{"compound": "BaScGa", "space_group": "P4/nmm, tetragonal", "method": "HISS", "average volume per atom [Å^3/atom]": 31.1}